Calculated properties

| Crystal | Space group | Method | Formation energy from the elements [eV atom⁻¹] |
|---|---|---|---|
| In₈Ga₁₆Al₇SbO₄₈ | C2, monoclinic | r2SCANh | -2.23 |